Relaxed structures from a DFT study of Al on Hf's site near the interface of amorphous HfO2 on amorphous Al2O3

They can include metastable forms and reference structures, such as a clean host or a free molecule. Learned potentials proposed many of the starting structures, and made any amorphous part.

A periodic cell (Al105Hf79O316, net moment 1 μB), relaxed in HSE06:
500
Lattice="11 11 0 -11 11 0 0 0 23.3476" pbc="T T T"
Al -3.246 5.693 0.01
Al 1.533 12.907 0.032
Al 3.309 18.232 0.036
O 0.737 4.519 0.137
Hf 0.009 6.579 0.185
O 0.789 15.553 0.152
Hf 0.027 17.628 0.193
Hf 1.457 9.669 0.42
Hf -6.287 13.25 0.393
Hf 1.182 20.518 0.42
O -1.285 3.022 0.537
O 2.376 11.435 0.457
Hf 4.776 13.331 0.52
O -1.3 14.084 0.534
O -3.276 18.485 0.52
O 3.66 5.38 0.555
O -3.921 7.233 0.633
O -8.564 11.166 0.607
O 3.78 16.557 0.555
Hf 4.935 9.653 0.67
Hf -2.769 12.781 0.766
Hf 8.235 12.789 0.806
Hf -6.476 10.017 1.023
O 4.653 7.611 1.115
O 1.797 7.652 1.097
Hf -2.938 8.911 1.098
Al 8.385 9.145 1.133
O -0.776 19.462 1.1
O -0.986 8.165 1.203
O 1.747 18.607 1.165
O -6.59 7.906 1.355
O -3.64 16.406 1.422
O -2.369 10.948 1.48
O 8.785 10.957 1.476
O -3.537 4.984 1.62
O 6.614 9.747 1.616
O 1.02 1.944 1.7
O -4.658 9.844 1.817
O 1.105 13.088 1.775
Hf -5.625 5.883 1.886
O -5.892 14.693 1.889
O -0.845 5.599 2.028
Hf 5.19 5.722 1.961
O -6.555 12.149 1.998
O 5.116 14.829 1.974
O -0.829 16.77 1.962
O 3.521 9.891 2.085
O 4.443 12.324 2.135
Hf 0.074 3.778 2.154
Hf 0.099 14.886 2.167
O 1.035 9.85 2.44
O 1.007 20.831 2.455
O 7.108 12.706 2.603
O -3.89 12.771 2.584
O -7.485 9.982 2.745
Hf 2.471 11.759 2.743
Hf -8.617 11.74 2.784
Hf 2.827 8.15 2.99
O 1.637 4.448 3.054
O 8.517 8.964 3.051
O 1.632 15.52 3.085
Hf 2.877 19.063 3.105
Hf -0.341 19.306 3.131
Hf -0.357 8.385 3.166
O -2.549 9.05 3.188
Hf -2.608 16.359 3.215
Hf -2.538 5.266 3.327
O 3.796 6.434 3.317
Hf 7.505 10.83 3.268
O 3.914 17.35 3.349
Hf -3.578 10.911 3.372
O -1.442 3.472 3.545
O -4.373 6.493 3.515
O -1.458 14.612 3.49
O -4.46 17.457 3.53
Hf -5.677 13.646 3.648
O 1.186 7.26 3.709
Hf 5.317 13.662 3.69
O 1.188 18.188 3.74
O -7.484 12.877 4.138
O -1.557 6.986 4.199
O 3.507 12.858 4.204
O -3.884 15.006 4.232
O -1.605 17.938 4.183
O -3.882 3.975 4.337
O 1.314 11.868 4.417
O 8.976 11.547 4.494
O -1.996 11.632 4.456
O -9.71 11.892 4.474
O -6.461 15.352 4.459
Hf 2.565 5.24 4.589
O 6.373 9.78 4.6
O 4.522 15.273 4.617
Hf 2.624 16.225 4.638
Hf 7.457 7.96 4.688
O 3.247 8.966 4.718
Hf -3.524 7.951 4.756
O -4.597 9.788 4.763
O -7.787 8.545 4.999
O -0.252 9.21 4.988
Hf -2.583 13.579 5.007
O -0.242 20.149 4.96
O -4.52 12.616 5.127
Hf 8.396 13.503 5.059
O 6.448 12.645 5.221
Hf 10.789 11.101 5.487
Hf -0.19 11.165 5.464
O 1.939 3.571 5.585
O 1.915 14.564 5.59
Hf -5.302 16.621 5.629
Hf -5.274 5.581 5.655
O -3.245 6.073 5.778
O 5.726 7.65 5.799
O -3.29 17.108 5.786
O -5.233 7.614 5.869
Hf -6.349 9.309 6.035
Hf 4.659 9.365 5.978
O -0.94 5.107 6.142
O 1.307 6.098 6.054
Hf -0.499 7.213 6.104
O -6.811 11.297 6.082
O 4.199 11.328 6.138
Hf -8.367 12.662 6.094
Hf 2.645 12.68 6.119
O 1.329 17.084 6.082
Hf -0.469 18.212 6.097
O -0.705 2.072 6.18
O 8.542 8.663 6.177
O -0.696 13.133 6.165
O -0.943 16.141 6.166
O -2.407 8.609 6.258
O 3.787 5.973 6.395
O 3.821 16.908 6.475
O -9.574 11.033 6.837
O 1.415 11.067 6.837
O -2.866 3.182 6.921
O -2.888 14.22 6.868
Hf 0.644 4.153 7.016
O 4.342 13.849 7.04
O -6.628 13.858 6.979
Hf 0.642 15.163 7.03
Hf -5.338 12.268 7.18
Hf 5.684 12.287 7.202
O 0.914 8.24 7.317
O 0.916 19.226 7.331
O 9.921 10.619 7.409
O -1.1 10.671 7.396
O -4.718 5.014 7.526
Hf -2.569 5.115 7.494
O 7.757 11.831 7.538
O -3.27 11.858 7.497
O -4.751 16.037 7.51
Hf -2.59 16.154 7.479
Hf 7.942 9.847 7.595
Hf -3.067 9.869 7.584
O 5.905 10.141 7.647
Hf 2.534 6.985 7.673
O -5.111 10.147 7.689
Hf 2.559 17.98 7.671
O 1.608 2.443 7.828
O -7.292 8.722 7.85
O 3.69 8.732 7.772
O -1.401 6.928 7.88
O 1.599 13.464 7.857
O -1.446 17.997 7.856
Hf -1.545 1.809 8.085
Hf -1.57 12.832 8.064
O -0.913 3.816 8.428
O 1.519 5.34 8.4
Hf 0.635 9.975 8.36
O -0.937 14.83 8.423
O 1.503 16.365 8.425
Hf 0.661 20.955 8.376
Hf -6.1 15.04 8.637
Hf 4.89 15.053 8.646
O -7.125 11.815 8.671
O 3.882 11.816 8.721
O -4.993 13.365 8.932
O 6.021 13.383 8.946
O 4.128 5.905 9.3
O 4.124 16.914 9.315
O 0.009 0.82 9.374
O 8.388 9.25 9.393
O -2.612 9.256 9.373
Hf 4.274 9.931 9.399
Hf -6.715 9.951 9.429
O -0.006 11.831 9.371
O -2.615 5.482 9.545
O -2.617 16.503 9.534
Hf -8.784 12.671 9.615
Hf 2.212 12.677 9.631
O 3.195 3.522 9.682
O 2.121 10.345 9.737
O 3.189 14.527 9.703
O -8.864 10.356 9.756
Hf -1.569 7.338 9.874
O 2.243 7.317 9.913
O -0.004 8.691 9.912
Hf -1.572 18.351 9.876
O 0.004 19.691 9.927
O -2.102 2.18 10.001
O -5.216 8.472 10.024
O 5.779 8.46 9.995
O -2.125 13.191 9.981
O 2.254 18.328 9.951
Hf 2.2 5.234 10.289
Hf 2.197 16.24 10.302
O 5.834 10.939 10.43
O -5.146 10.956 10.434
Hf -1.411 4.057 10.524
Hf -1.417 15.069 10.517
O 0.8 3.798 10.566
O 0.787 14.81 10.578
O -5.377 14.993 10.791
O 5.599 14.985 10.803
Hf 4.535 7.147 10.867
Hf -6.477 7.16 10.88
Hf -5.407 12.901 10.883
Hf 5.564 12.891 10.875
O -0.477 6.05 11.014
O -0.488 17.057 11.024
Hf -3.756 9.607 11.072
Hf 7.232 9.602 11.075
O -7.361 8.98 11.25
O 3.631 8.962 11.223
Hf -0.811 0.854 11.303
Hf 1.514 8.897 11.347
Hf -0.818 11.859 11.291
O -7.289 12.507 11.255
O 3.688 12.513 11.281
Hf 1.526 19.896 11.365
O -2.629 7.873 11.497
O -2.634 18.87 11.507
O 1.282 1.451 11.585
O 1.264 12.455 11.597
O -2.762 11.284 11.766
O 8.24 11.264 11.761
O -2.769 4.417 12.037
Al -4.495 4.757 12.047
O 3.211 5.956 12.006
O -4.863 6.498 12.019
O 6.134 6.498 12.024
O -2.758 15.441 12.045
O 3.209 16.953 12.02
O -0.831 2.708 12.121
O -0.028 10.118 12.096
O -0.851 13.712 12.107
Al -4.484 15.759 12.057
O -0.019 21.116 12.109
Al 0.871 3.175 12.231
Al 0.852 14.183 12.24
Al -8.267 12.203 12.731
O 6.442 13.038 12.693
O -4.544 13.079 12.706
Al -0.256 6.263 12.772
O 1.111 7.444 12.823
Al 2.713 12.207 12.75
Al -0.262 17.27 12.78
O 1.11 18.442 12.838
Al -3.52 7.319 12.972
O -4.165 9.085 13.002
O 6.819 9.077 13.006
Al -3.523 18.319 12.983
O 0.645 4.77 13.105
O 0.618 15.769 13.128
O 2.108 10.447 13.219
O -8.881 10.456 13.219
Al -2.89 12.328 13.326
Al 8.093 12.299 13.323
O 2.222 2.887 13.376
O 2.208 13.9 13.382
O -1.941 6.311 13.552
Al 2.733 6.597 13.631
O -1.94 17.327 13.58
Al 2.73 17.596 13.637
O -6.762 11.642 13.658
O 4.213 11.633 13.676
O -1.182 11.734 13.671
O 9.808 11.718 13.666
O -4.438 4.575 13.834
Al -2.649 4.511 13.946
Al 0.318 10.656 13.866
O -4.416 15.607 13.851
Al 0.321 21.654 13.876
O -7.473 8.185 14.003
O 3.525 8.185 14.014
Al -2.632 15.536 13.967
Al -5.383 12.54 14.204
Al 5.607 12.518 14.195
O -2.402 2.777 14.283
Al -7.433 10.01 14.261
Al 3.55 10.004 14.273
O -2.376 13.803 14.294
O 4.365 5.866 14.495
O 7.001 11.443 14.527
O -3.987 11.463 14.521
O 4.362 16.857 14.49
Al 1.499 4.059 14.678
O -4.259 7.284 14.729
Al -4.177 9.699 14.666
Al 6.817 9.679 14.675
Al 1.505 15.063 14.696
O 6.747 7.292 14.753
O 0.828 1.169 14.91
Al -0.818 2.078 14.91
O 0.848 12.171 14.905
Al -0.793 13.095 14.916
Al -6.115 7.521 15.02
Al 4.884 7.527 15.037
O 1.938 5.808 15.066
Al -5.604 15.624 15.129
Al 5.375 15.592 15.113
O 1.945 16.81 15.081
O -0.204 9.608 15.195
O -0.196 20.606 15.209
O -0.198 3.768 15.316
O -5.833 9.486 15.29
O 5.161 9.487 15.306
O -5.767 13.824 15.377
O 5.209 13.788 15.373
O -0.179 14.781 15.364
O 8.213 9.145 15.625
O -2.79 9.152 15.618
O -2.605 5.158 15.775
O -7.95 10.788 15.774
O 3.035 10.764 15.797
O -2.583 16.185 15.82
Al -2.814 7.27 15.876
Al -2.787 18.264 15.891
O 2.379 3.173 15.992
Al -8.829 12.319 16.038
O 2.392 14.159 16.002
Al 2.176 12.307 16.055
O -1.042 7.039 16.18
O -1.01 18.045 16.21
Al -1.683 10.384 16.344
O -1.384 12.183 16.312
O 9.573 12.154 16.306
Al -0.804 5.126 16.404
Al 9.31 10.362 16.359
Al -0.757 16.157 16.448
Al 0.033 8.416 16.478
Al 0.056 19.426 16.496
O -6.692 7.334 16.686
O 4.36 7.342 16.709
Al 2.199 6.195 16.807
Al 2.275 17.224 16.812
O 5.842 15.827 16.867
O -5.143 15.882 16.894
Al -6.649 10.307 16.983
Al 4.34 10.274 17
O 1.601 7.872 17.13
Al -5.499 13.413 17.142
Al 5.479 13.387 17.142
O 1.621 18.888 17.139
Al -3.372 4.572 17.301
O 0.673 5.431 17.317
O -5.716 11.745 17.251
O 5.252 11.722 17.307
O -3.753 13.843 17.392
O 7.225 13.777 17.362
Al -3.364 15.654 17.362
O 0.735 16.45 17.363
O -3.666 7.138 17.462
O -3.604 18.166 17.512
O -0.637 9.674 17.616
O -2.989 10.938 17.608
Al -2.507 12.618 17.564
Al 8.476 12.577 17.582
O -0.649 20.665 17.632
O 8.01 10.89 17.688
O -8.549 12.521 17.744
Al 2.516 3.357 17.782
Al -5.39 7.624 17.811
Al 5.658 7.625 17.822
O 2.477 12.515 17.765
Al 2.555 14.356 17.784
O -1.459 4.268 17.888
O 3.17 5.178 17.9
O 3.201 16.153 17.895
O -5.459 9.346 18.02
O -1.402 15.359 17.96
O 5.534 9.338 18.051
O 2.949 10.026 18.214
O -8.028 10.06 18.189
Al 4.88 4.982 18.438
O 4.398 14.147 18.423
O -6.623 14.159 18.378
Al 4.917 15.966 18.448
Al 2.104 8.601 18.668
Al -4.084 10.19 18.717
Al 2.128 19.647 18.655
Al 6.873 10.184 18.794
O 1.139 3.513 18.937
O -3.415 5.05 19.03
Al 0.097 5 18.995
O 1.217 14.488 18.988
Al 0.198 15.968 19.035
O -1.876 1.971 19.143
O -1.846 13.007 19.123
O -3.358 16.112 19.12
O -5.671 6.572 19.166
O 5.418 6.576 19.195
Al -3.014 6.882 19.223
Al -0.281 10.325 19.233
Al -8.332 11.49 19.243
Al -0.309 21.349 19.241
O -1.274 6.705 19.319
Al 2.713 11.47 19.25
Al -3.022 17.944 19.321
O -3.32 8.784 19.492
O -1.319 17.919 19.538
Al -2.204 3.771 19.563
O -10.16 11.614 19.57
O 0.886 11.575 19.604
Al -2.157 14.791 19.587
O 0.698 19.969 19.644
O 7.507 8.758 19.67
O 0.654 8.896 19.654
O 1.124 6.198 19.875
O 3.079 7.877 19.91
O 3.058 18.91 19.921
O 1.101 17.23 19.952
O -4.272 11.393 20.085
Al 0.994 2.295 20.204
O 6.702 11.352 20.187
Al 1.037 13.252 20.245
O -5.663 15.407 20.218
Al -0.069 7.426 20.33
O -1.566 10.702 20.344
O 2.793 12.941 20.327
O -8.253 12.98 20.263
O 5.346 15.436 20.268
O 9.437 10.677 20.417
Al -7.03 14.193 20.374
Al 3.966 14.23 20.398
Al 0.002 18.549 20.419
O -0.767 4.183 20.529
O -7.235 10.641 20.528
O 3.899 10.588 20.507
Al -2.698 12.226 20.52
O -0.698 15.152 20.541
Al 8.28 12.222 20.555
Al 2.66 6.272 20.746
O -3.149 13.99 20.845
O 7.809 13.982 20.831
Al 2.684 17.329 20.762
Al 5.708 6.03 20.973
Al -5.294 6.08 20.988
O -3.723 6.914 20.972
O 2.968 4.502 21.11
Al 4.009 8.835 21.111
Al -7.042 8.889 21.134
O 2.98 15.563 21.121
Al -3.772 8.648 21.19
Al -5.709 11.263 21.227
O -3.682 17.908 21.241
Al 5.253 11.427 21.29
Al 7.268 8.682 21.42
O -5.927 13.224 21.401
O 5.071 13.272 21.429
O -5.344 9.349 21.451
Al -4.595 14.434 21.631
Al 6.401 14.487 21.648
O 4.303 6.889 21.673
O -6.678 6.987 21.707
O 5.646 9.229 21.843
O 0.496 2.421 21.916
O -0.274 7.773 22.005
O 0.544 13.412 21.973
Al -1.473 10.477 22.085
O 0.013 19.089 22.108
Al 9.588 10.583 22.175
O -2.415 11.963 22.284
O 8.552 12 22.31
Al -0.638 3.855 22.361
O -4.631 5.082 22.42
O 1.913 6.35 22.379
O -2.713 9.277 22.445
Al -0.597 14.883 22.367
O -4.643 16.038 22.375
O 1.947 17.411 22.412
O 8.393 9.344 22.605
O 3.157 8.937 22.708
O -1.511 16.51 22.651
O -1.609 5.429 22.762
O -7.891 8.999 22.778
O 0.044 10.538 22.825
Al 2.463 4.522 22.875
O -10.862 10.972 22.877
Al 2.559 15.699 22.911
O -5.82 11.357 23.005
Al -3.215 16.902 23.017
O 5.169 11.42 23.061
O -8.165 13.766 23.211
Al 1.353 1.548 23.303
Al 3.297 7.087 23.318
O -4.333 13.667 23.277
O 6.683 13.704 23.297
O 2.963 13.99 23.27

A periodic cell (Al105Hf79O316, charge -1), relaxed in HSE06:
500
Lattice="11 11 0 -11 11 0 0 0 23.3476" pbc="T T T"
Al -3.252 5.689 0.016
Al 1.521 12.945 0.041
Al 3.307 18.235 0.045
O 0.739 4.522 0.132
Hf -0.001 6.579 0.169
O 7.495 7.626 0.165
O 0.785 15.547 0.152
Hf 0.018 17.616 0.179
Hf 1.503 9.693 0.426
O 2.375 11.479 0.437
Hf -6.292 13.236 0.407
Hf 1.173 20.513 0.408
O 3.651 5.375 0.543
Hf 4.764 13.316 0.523
O -1.269 3.036 0.559
O -3.928 7.227 0.64
Hf 4.97 9.613 0.606
O -8.554 11.155 0.616
O -1.288 14.073 0.551
O 3.78 16.562 0.563
Hf -2.766 12.783 0.794
Hf 8.243 12.807 0.813
Al 8.342 9.091 0.99
Hf -6.486 10.014 1.043
O 1.774 7.657 1.082
Hf -2.936 8.901 1.113
O -0.819 19.406 1.061
O 4.568 7.609 1.177
O -1.002 8.136 1.213
O 1.739 18.612 1.171
O -6.598 7.904 1.367
O -2.378 10.942 1.49
O 8.778 10.97 1.46
O -3.612 16.306 1.486
O -3.532 4.977 1.625
O 6.609 9.758 1.595
O 1.026 1.94 1.69
O -4.666 9.832 1.834
O 1.107 13.097 1.79
Hf 5.24 5.698 1.905
Hf -5.624 5.872 1.888
O -5.927 14.678 1.914
O -0.832 5.596 2.036
O 3.488 9.882 1.985
O -6.553 12.125 2.008
O 5.114 14.822 1.978
O -0.813 16.78 1.992
O 4.44 12.318 2.143
Hf 0.081 3.775 2.154
Hf 0.095 14.894 2.18
O 1.018 9.872 2.432
O 0.95 20.834 2.42
O 7.113 12.704 2.624
O -3.881 12.767 2.617
Hf 2.467 11.746 2.736
O -7.52 9.966 2.757
Hf -8.632 11.732 2.781
Hf 2.923 8.099 2.918
O 8.501 8.917 2.993
O 1.652 4.429 3.053
Hf -0.29 8.347 3.15
O 1.638 15.519 3.092
Hf 2.867 19.042 3.114
Hf -0.373 19.276 3.093
O -2.544 9.041 3.195
Hf 7.535 10.799 3.21
Hf -2.621 16.332 3.244
Hf -2.528 5.26 3.332
O 3.857 6.37 3.322
Hf -3.579 10.894 3.376
O 3.918 17.339 3.357
O -1.439 3.465 3.547
O -4.368 6.489 3.519
O -1.458 14.587 3.503
O -4.466 17.446 3.529
O 1.272 7.236 3.68
Hf -5.687 13.635 3.673
Hf 5.316 13.646 3.692
O 1.176 18.19 3.748
O -7.495 12.854 4.142
O -1.531 6.979 4.198
O 3.504 12.846 4.207
O -1.603 17.937 4.195
O -3.878 3.976 4.338
O -3.898 14.986 4.261
O 1.313 11.858 4.421
O 8.969 11.531 4.489
O -2.001 11.606 4.472
O -9.725 11.884 4.467
O -6.475 15.302 4.523
Hf 2.57 5.241 4.58
O 3.32 8.987 4.621
O 6.391 9.779 4.58
O 4.527 15.259 4.624
Hf 2.635 16.207 4.646
Hf 7.464 7.957 4.67
Hf -3.511 7.945 4.754
O -4.595 9.777 4.773
O -0.255 20.138 4.931
O -7.782 8.521 5.01
O -0.22 9.178 4.976
Hf -2.587 13.555 5.012
Hf 8.388 13.487 5.051
O -4.53 12.601 5.152
O 6.43 12.668 5.25
Hf -0.188 11.138 5.457
Hf 10.776 11.081 5.474
O 1.935 3.569 5.586
Hf -5.263 5.574 5.648
O 1.913 14.552 5.594
Hf -5.303 16.619 5.611
O -3.232 6.069 5.774
O 5.74 7.651 5.8
O -3.285 17.09 5.765
O -5.221 7.606 5.877
Hf 4.675 9.366 5.947
Hf -6.346 9.298 6.038
O -0.935 5.106 6.149
O 1.308 6.101 6.052
Hf -0.504 7.212 6.112
O -6.82 11.285 6.094
O 4.194 11.322 6.149
Hf -8.378 12.655 6.089
Hf 2.638 12.666 6.115
O 1.338 17.074 6.082
Hf -0.458 18.208 6.075
O -0.713 2.057 6.17
O 8.537 8.658 6.171
O -0.695 13.112 6.163
O -0.936 16.131 6.158
O -2.393 8.609 6.253
O 3.788 5.988 6.391
O 3.831 16.896 6.482
O -9.578 11.027 6.829
O 1.414 11.052 6.837
O -2.856 3.178 6.916
O -2.878 14.21 6.872
Hf 0.651 4.157 7.016
O -6.64 13.842 6.995
O 4.33 13.845 7.05
Hf 0.644 15.158 7.032
Hf -5.344 12.26 7.186
Hf 5.681 12.287 7.206
O 0.913 8.236 7.325
O 0.923 19.225 7.32
O 9.921 10.609 7.403
O -1.097 10.66 7.396
O -4.712 5.008 7.522
Hf -2.565 5.107 7.494
O 7.757 11.827 7.541
O -3.269 11.85 7.507
O -4.751 16.03 7.496
Hf -2.587 16.15 7.465
Hf 7.94 9.841 7.587
Hf -3.066 9.863 7.581
O 5.905 10.138 7.642
Hf 2.54 6.986 7.668
O 3.687 8.736 7.75
O -5.11 10.14 7.694
Hf 2.563 17.975 7.667
O 1.601 2.438 7.829
O -1.439 17.99 7.844
O -1.407 6.928 7.885
O -7.289 8.715 7.855
O 1.595 13.453 7.862
Hf -1.542 1.805 8.075
Hf -1.565 12.824 8.06
O -0.908 3.814 8.427
O 1.523 5.344 8.403
Hf 0.637 9.97 8.365
O -0.932 14.823 8.42
O 1.507 16.36 8.425
Hf 0.661 20.951 8.367
Hf -6.096 15.039 8.629
Hf 4.887 15.053 8.639
O -7.122 11.811 8.684
O 3.887 11.816 8.735
O -4.988 13.366 8.933
O 6.022 13.387 8.945
O 4.133 5.903 9.3
O 4.122 16.913 9.314
O 0.007 0.814 9.371
O 8.383 9.241 9.387
O -2.611 9.256 9.372
Hf -6.717 9.948 9.432
Hf 4.276 9.925 9.387
O -0.005 11.821 9.375
O -2.614 5.479 9.545
O -2.617 16.499 9.523
Hf -8.786 12.67 9.613
Hf 2.214 12.676 9.637
O 3.197 3.521 9.678
O 2.125 10.34 9.738
O 3.191 14.525 9.709
O -8.867 10.352 9.753
Hf -1.567 7.337 9.877
O 2.258 7.318 9.922
O 0 8.687 9.92
Hf -1.575 18.345 9.864
O 0.001 19.686 9.919
O -2.1 2.178 9.995
O -5.218 8.474 10.027
O 5.779 8.455 9.991
O -2.12 13.186 9.98
O 2.249 18.325 9.95
Hf 2.209 5.233 10.289
Hf 2.194 16.238 10.304
O 5.834 10.935 10.43
O -5.15 10.957 10.441
Hf -1.407 4.054 10.517
Hf -1.418 15.063 10.511
O 0.806 3.8 10.567
O 0.789 14.8 10.574
O -5.381 14.995 10.791
O 5.599 14.985 10.801
Hf 4.534 7.149 10.869
Hf -6.48 7.159 10.877
Hf -5.412 12.904 10.88
Hf 5.559 12.89 10.874
O -0.474 6.05 11.014
O -0.483 17.052 11.012
Hf -3.756 9.61 11.07
Hf 7.232 9.598 11.073
O 3.638 8.964 11.225
Hf -0.815 0.854 11.297
O -7.367 8.979 11.25
Hf -0.817 11.858 11.292
O -7.294 12.515 11.259
O 3.687 12.511 11.295
Hf 1.521 8.901 11.354
Hf 1.518 19.893 11.357
O -2.629 7.876 11.498
O -2.631 18.866 11.503
O 1.278 1.451 11.58
O 1.263 12.451 11.603
O -2.76 11.284 11.768
O 8.236 11.265 11.756
O -2.764 4.419 12.029
Al -4.488 4.764 12.034
O 3.218 5.949 12.016
O -4.862 6.504 12.008
O 6.137 6.502 12.028
O -2.761 15.433 12.036
O 3.208 16.957 12.019
O -0.834 2.71 12.111
O -0.03 10.117 12.101
O -0.851 13.711 12.108
Al -4.484 15.762 12.052
O -0.023 21.115 12.105
Al 0.865 3.174 12.23
Al 0.851 14.182 12.24
Al -8.272 12.204 12.729
O 6.429 13.035 12.695
O -4.544 13.08 12.702
Al -0.251 6.264 12.77
O 1.118 7.442 12.824
Al 2.711 12.205 12.761
Al -0.261 17.265 12.77
O 1.107 18.441 12.834
Al -3.522 7.322 12.97
O -4.167 9.09 12.999
O 6.83 9.076 13.011
Al -3.514 18.318 12.989
O 0.638 4.766 13.107
O 0.625 15.77 13.121
O 2.108 10.438 13.216
O -8.891 10.472 13.226
Al -2.89 12.331 13.326
Al 8.085 12.305 13.316
O 2.207 2.878 13.384
O 2.207 13.901 13.382
O -1.937 6.314 13.547
Al 2.747 6.598 13.639
O -1.934 17.313 13.564
Al 2.729 17.602 13.638
O -6.764 11.643 13.654
O 4.197 11.637 13.707
O -1.182 11.735 13.677
O 9.806 11.727 13.658
O -4.43 4.604 13.82
O -4.417 15.608 13.845
Al -2.645 4.52 13.937
Al 0.319 10.656 13.87
Al 0.31 21.658 13.877
O -7.485 8.2 14.006
O 3.534 8.185 14.023
Al -2.63 15.538 13.962
Al -5.385 12.543 14.199
Al 5.598 12.523 14.212
O -2.409 2.785 14.275
Al -7.442 10.019 14.261
Al 3.541 10 14.289
O -2.375 13.805 14.295
O 4.368 5.878 14.524
O 7.001 11.45 14.522
O -3.989 11.468 14.519
O 4.361 16.885 14.478
Al 1.486 4.057 14.681
O -4.26 7.297 14.726
Al -4.175 9.704 14.663
Al 6.819 9.69 14.676
Al 1.509 15.057 14.697
O 6.758 7.291 14.764
O 0.805 1.166 14.94
Al -0.836 2.077 14.921
O 0.856 12.168 14.904
Al -0.79 13.095 14.92
Al -6.12 7.543 15.02
O 1.934 5.807 15.063
Al 4.897 7.539 15.06
Al -5.598 15.627 15.13
Al 5.379 15.625 15.095
O 1.946 16.806 15.081
O -0.204 9.61 15.201
O -0.205 20.599 15.196
O -0.211 3.769 15.319
O -5.833 9.495 15.287
O 5.171 9.489 15.313
O 5.198 13.838 15.334
O -5.776 13.825 15.37
O -0.179 14.782 15.356
O -2.787 9.162 15.615
O 8.203 9.156 15.637
O -2.611 5.171 15.768
O 3.004 10.717 15.816
O -7.954 10.792 15.776
O -2.586 16.188 15.818
Al -2.816 7.282 15.875
Al -2.805 18.282 15.934
O 2.37 3.174 15.992
Al -8.834 12.322 16.043
O 2.385 14.148 16.008
Al 2.183 12.285 16.066
O -1.043 7.048 16.178
O -1.024 18.05 16.213
Al -1.679 10.387 16.35
O 9.518 12.15 16.302
O -1.376 12.184 16.321
Al -0.812 5.137 16.401
Al 9.289 10.363 16.382
Al -0.768 16.152 16.447
Al 0.036 8.421 16.485
Al 0.052 19.428 16.485
O -6.689 7.354 16.684
O 4.388 7.402 16.738
Al 2.186 6.191 16.806
Al 2.251 17.22 16.815
O 5.831 15.845 16.857
O -5.13 15.879 16.882
Al -6.65 10.305 16.983
Al 4.369 10.264 17.008
O 1.605 7.873 17.132
O 5.207 11.765 17.141
Al -5.503 13.41 17.134
Al 5.452 13.424 17.102
O 1.617 18.89 17.136
Al -3.382 4.577 17.288
O 0.669 5.431 17.31
O -5.723 11.744 17.25
O 7.201 13.787 17.334
Al -3.352 15.61 17.345
O -3.755 13.816 17.363
O 0.716 16.454 17.364
O -3.669 7.161 17.459
O -0.633 9.678 17.624
O -2.984 10.937 17.614
Al -2.499 12.615 17.575
Al 8.42 12.561 17.587
O -3.6 18.221 17.561
O -0.635 20.675 17.622
O 8.014 10.863 17.749
O -8.523 12.529 17.744
Al 2.53 3.363 17.781
Al -5.392 7.635 17.812
O 2.456 12.512 17.779
Al 2.532 14.357 17.792
O -1.465 4.298 17.883
O 3.181 5.176 17.872
Al 5.665 7.664 17.877
O -1.408 15.318 17.94
O 3.191 16.157 17.888
O -5.456 9.357 18.028
O 5.591 9.386 18.131
O 2.978 10.027 18.231
O -8.028 10.059 18.188
Al 4.898 4.988 18.428
O -6.605 14.17 18.383
O 4.388 14.153 18.417
Al 4.908 15.976 18.443
Al 2.118 8.604 18.668
Al -4.08 10.197 18.728
Al 2.123 19.648 18.656
O 1.146 3.515 18.931
Al 6.99 10.096 18.948
Al 0.096 4.998 18.988
O -3.43 5.073 19.01
O 1.195 14.506 18.998
Al 0.16 16.004 19.046
O -1.909 2.029 19.113
O -1.87 13.012 19.143
O -3.37 16.079 19.072
O -5.683 6.582 19.163
O 5.375 6.563 19.2
Al -3.014 6.896 19.214
Al -0.28 10.324 19.247
Al -8.308 11.494 19.241
Al -0.293 21.374 19.221
O -1.274 6.714 19.3
Al 2.715 11.469 19.264
Al -3.003 17.919 19.371
O -3.314 8.791 19.5
O -1.269 17.811 19.491
Al -2.216 3.809 19.554
O -10.13 11.622 19.559
O 0.887 11.574 19.619
Al -2.173 14.796 19.597
O 0.68 19.97 19.632
O 0.663 8.896 19.653
O 1.132 6.2 19.855
O 3.089 7.879 19.908
O 7.595 8.715 19.851
O 1.128 17.236 19.944
O 3.055 18.926 19.93
O -4.269 11.402 20.097
Al 1.019 2.3 20.201
O 6.717 11.388 20.206
Al 1.035 13.259 20.248
O -5.63 15.39 20.242
Al -0.067 7.422 20.314
O 2.791 12.948 20.327
O -8.23 12.986 20.259
O 5.338 15.447 20.263
O -1.565 10.708 20.358
O 9.463 10.787 20.363
Al -7.003 14.194 20.383
Al 3.963 14.24 20.397
Al 0.004 18.536 20.398
O -0.772 4.2 20.524
O -7.225 10.646 20.531
O 3.921 10.59 20.52
Al -2.701 12.236 20.55
Al 8.277 12.286 20.539
O -0.72 15.175 20.555
Al 2.665 6.275 20.736
O 7.783 14.035 20.811
Al 2.693 17.338 20.769
O -3.141 14.008 20.891
Al 5.699 6.007 20.989
Al -5.296 6.086 20.984
O -3.723 6.913 20.966
O 2.977 4.504 21.098
Al 4.043 8.824 21.105
Al -7.038 8.895 21.14
O 2.982 15.569 21.125
O -3.667 17.748 21.129
Al -3.765 8.646 21.198
Al -5.703 11.265 21.24
Al 5.269 11.443 21.288
O -5.338 9.349 21.449
O -5.917 13.224 21.428
O 5.062 13.284 21.435
O 4.296 6.878 21.677
O -6.677 6.993 21.709
Al 7.341 8.465 21.718
Al -4.592 14.454 21.68
Al 6.387 14.499 21.661
O 0.51 2.438 21.906
O 5.67 9.17 21.878
O -0.313 7.746 21.983
O 0.531 13.421 21.972
Al -1.47 10.473 22.099
Al 9.636 10.717 22.113
O 0.023 19.059 22.085
O -2.408 11.961 22.308
O 8.639 12.149 22.283
Al -0.64 3.852 22.36
O -4.646 5.092 22.428
O 1.9 6.348 22.362
Al -0.625 14.888 22.377
O 1.953 17.41 22.419
O -2.716 9.277 22.458
O -4.711 16.046 22.473
O 8.488 9.526 22.554
O 3.155 8.922 22.683
O -1.547 16.51 22.707
O -1.62 5.415 22.766
O -7.89 8.998 22.782
O 0.053 10.499 22.828
O -10.807 11.004 22.84
Al 2.461 4.516 22.864
Al 2.559 15.707 22.913
O -5.824 11.343 23.017
O 5.169 11.415 23.056
Al -3.26 16.921 23.135
O -8.162 13.759 23.202
Al 1.364 1.542 23.293
Al 3.276 7.078 23.305
O -4.336 13.653 23.31
O 6.673 13.702 23.302
O 2.962 14.008 23.277
